First-principles data

Compound, Case, Method, Remark, Result
"HfO2, tetragonal, S.G. P42/nmc, N on 3.12% of anion sites, compensating O vacancies on 1.56% of O sites", "sharing the in-plane lattice of the polar phase's (111) film at 0% biaxial strain, in the orientation where its own energy is lowest, Hf32O61N2 computational cell", r2SCAN+rVV10, "the tetragonal cell is distorted, and is tetragonal only on average", ECN of Hf 6.6; average first-shell bond length of Hf 2.138 Å; ECN of O 3.4; average first-shell bond length of O 2.139 Å; ECN of N 3.9; average first-shell bond length of N 2.144 Å
tetragonal (P42/nmc) Hf0.5Zr0.5O2, "clamped to the polar phase's (101) plane at 0% biaxial strain, in its own lowest orientation, one quasi-random Hf16Zr16O64 cell", r2SCAN+rVV10, -, ECN of Hf 6.6; average first-shell bond length of Hf 2.139 Å; ECN of Zr 6.7; average first-shell bond length of Zr 2.152 Å; ECN of O 3.3; average first-shell bond length of O 2.145 Å
polar orthorhombic (Pca21) HfO2 with uncompensated vacancies on 3.12% of the O sites, "(001) film at +2% biaxial strain, Hf32O62 cell", r2SCAN+rVV10, -, ECN of Hf 6.5; average first-shell bond length of Hf 2.142 Å; ECN of O 3.4; average first-shell bond length of O 2.142 Å
Ba2HfO4 member of the Ruddlesden-Popper homologous series, "(001) epitaxial film at a biaxial misfit strain of +2%, I4/mmm phase", r2SCAN+rVV10, not checked against measurements; functionals give different space groups, ECoN(Hf) 6; maximum atomic displacement of Hf relative to its ideal position 0.00 Å; maximum atomic displacement of O relative to its ideal position 0.03 Å
non-polar orthorhombic (Pbcn) Hf0.5Zr0.5O2 with S on 3.12% of the anion sites, "fully relaxed Hf16Zr16O62S2 supercell, one special quasi-random structure", r2SCAN+rVV10, -, ECN of Hf 5.6; average first-shell bond length of Hf 2.084 Å; ECN of Zr 5.7; average first-shell bond length of Zr 2.102 Å; ECN of O 2.9; average first-shell bond length of O 2.091 Å
"tetragonal Hf0.5Zr0.5O2 (P42/nmc) whose O sites are 4.69% vacant, uncompensated", "fully relaxed Hf16Zr16O61 supercell, one special quasi-random structure", r2SCAN+rVV10, -, ECN of Hf 6.5; average first-shell bond length of Hf 2.134 Å; ECN of Zr 6.3; average first-shell bond length of Zr 2.161 Å; ECN of O 3.4; average first-shell bond length of O 2.147 Å
P21/c-HfO2, "epitaxially strained to the (001) plane of the polar phase at +1% biaxial strain, in its own lowest-energy orientation", r2SCAN+rVV10, -, ECN of Hf 6.8; average first-shell bond length of Hf 2.134 Å; ECN of O 3.5; average first-shell bond length of O 2.135 Å
P21/c-Hf0.25Zr0.75O2, "fully relaxed Zr24Hf8O64 supercell, one special quasi-random structure", r2SCAN+rVV10, -, ECN of Hf 6.8; average first-shell bond length of Hf 2.130 Å; ECN of Zr 6.7; average first-shell bond length of Zr 2.141 Å; ECN of O 3.4; average first-shell bond length of O 2.139 Å
perovskite SrTiO3 with 1 Ti replaced by Hf in a supercell of 4 formula units, "(111) layer biaxially strained by -2%, P1 space group", r2SCAN+rVV10, not checked against measurements; for one orientation of the dopants, ECoN(Hf) 6; maximum atomic displacement of Hf relative to its ideal position 0.01 Å; average bond length dav of Ti 1.942 Å; shortest Ti–X bond (X = any bonded atom) 1.878 Å; ECoN(Ti) 5.9; maximum atomic displacement of Ti relative to its ideal position 0.08 Å
polar o-phase (Pca21) Hf0.25Zr0.75O2 containing uncompensated O vacancies at a site concentration of 6.25%, "fully relaxed Zr24Hf8O60 supercell, one special quasi-random structure", r2SCAN+rVV10, -, ECN of Hf 6.7; average first-shell bond length of Hf 2.129 Å; ECN of Zr 6.2; average first-shell bond length of Zr 2.141 Å; ECN of O 3.4; average first-shell bond length of O 2.136 Å
rutile TiO2/HfO2 (001) superlattice, "5/1 cation-plane stacking, zero stress, C2/m symmetry", r2SCAN+rVV10, not checked against measurements; the rutile cell can't hold a distortion that may lower it, ECoN(Hf) 6; maximum atomic displacement of Hf relative to its ideal position 0.00 Å; maximum atomic displacement of O relative to its ideal position 0.11 Å
rutile TiO2/HfO2 (001) superlattice, "3 and 1 cation planes in turn, stress-free, space group Imma", r2SCAN+rVV10, not checked against measurements, ECoN(Hf) 6; maximum atomic displacement of Hf relative to its ideal position 0.00 Å; maximum atomic displacement of O relative to its ideal position 0.09 Å
perovskite CaTiO3 with 7 Ti replaced by Hf in a supercell of 8 formula units, "one SQS supercell relaxed to zero stress, P-1 symmetry", r2SCAN+rVV10, not checked against measurements, ECoN(Hf) 6; maximum atomic displacement of Hf relative to its ideal position 0.00 Å; average bond length dav of Ti 1.989 Å; shortest Ti–X bond (X = any bonded atom) 1.986 Å; ECoN(Ti) 6; maximum atomic displacement of Ti relative to its ideal position 0.00 Å
polar o-phase (Pca21) Hf0.5Zr0.5O2 containing uncompensated O vacancies at a site concentration of 1.56%, "(001) film, biaxial strain ε = -2%, one quasi-random cation arrangement in a Hf16Zr16O63 cell", r2SCAN+rVV10, -, ECN of Hf 6.8; average first-shell bond length of Hf 2.117 Å; ECN of Zr 6.5; average first-shell bond length of Zr 2.126 Å; ECN of O 3.4; average first-shell bond length of O 2.119 Å
8-formula-unit SrHfO3 perovskite supercell with 1 Y substituted for Hf and 1 F for O, "most stable arrangement identified, P1 cell fully relaxed at 0 GPa", r2SCAN+rVV10, not checked against measurements, ECoN(Hf) 6; maximum atomic displacement of Hf relative to its ideal position 0.12 Å; average bond length dav of Y 2.194 Å; shortest Y–X bond (X = any bonded atom) 2.149 Å; ECoN(Y) 5.9; maximum atomic displacement of Y relative to its ideal position 0.07 Å
anatase (TiO2)_8 containing 1 substitutional Hf at Ti positions, "epitaxial (101) film at -2% misfit strain, monoclinic Cm", r2SCAN+rVV10, not checked against measurements, ECoN(Hf) 5.9; maximum atomic displacement of Hf relative to its ideal position 0.08 Å; maximum atomic displacement of O relative to its ideal position 0.17 Å
"SrHfO3 (perovskite, 8 f.u.) with 1 Y-for-Hf and 1 Nb-for-Hf substitutions", "space group P-1, lowest-energy configuration sampled, fully relaxed at zero pressure", r2SCAN+rVV10, not checked against measurements, ECoN(Hf) 6; maximum atomic displacement of Hf relative to its ideal position 0.00 Å; average bond length dav of Nb 1.998 Å; shortest Nb–X bond (X = any bonded atom) 1.946 Å; ECoN(Nb) 5.9; maximum atomic displacement of Nb relative to its ideal position 0.00 Å
antipolar Pbca phase of HfO2 with 6.25% of anion sites occupied by N and 3.12% of O sites left vacant for charge compensation, "σ = 0, Hf32O58N4 supercell", r2SCAN+rVV10, -, ECN of Hf 6.6; average first-shell bond length of Hf 2.131 Å; ECN of N 3.7; average first-shell bond length of N 2.149 Å; ECN of O 3.4; average first-shell bond length of O 2.129 Å
O-deficient monoclinic Hf0.5Zr0.5O2 (P21/c) with 6.25% of O sites vacant and uncompensated, "fully relaxed Hf16Zr16O60 supercell, one special quasi-random structure", r2SCAN+rVV10, -, ECN of Hf 6.7; average first-shell bond length of Hf 2.128 Å; ECN of Zr 6.0; average first-shell bond length of Zr 2.135 Å; ECN of O 3.4; average first-shell bond length of O 2.132 Å
"Hf0.5Zr0.5O2, tetragonal, S.G. P42/nmc, N on 3.12% of anion sites, compensating O vacancies on 1.56% of O sites", "polar-phase (001) in-plane lattice, ε∥ = 0%, this phase in its lowest-energy epitaxial orientation, single quasirandom Hf16Zr16O61N2 supercell", r2SCAN+rVV10, "the tetragonal cell is distorted, and is tetragonal only on average", ECN of Hf 6.4; average first-shell bond length of Hf 2.127 Å; ECN of Zr 6.4; average first-shell bond length of Zr 2.150 Å; ECN of O 3.2; average first-shell bond length of O 2.137 Å